DFT results

[r2SCAN meta-GGA] o-hafnia (Pca21), point defect Mn_i, in the lowest form on its migration path (remark: a rival form or path lies close; the supercell may bias an open shell's anisotropy; not checked against measurements): lowest eigenvalue of the elastic dipole tensor in charge state 0 (positive for lattice expansion) = 9.9 eV, median of the three elastic dipole tensor eigenvalues for the defect with charge 0 (positive when the crystal tends to expand) = 12.4 eV, elastic dipole tensor, max. principal value (q = 0, > 0 for expansion) = 18.8 eV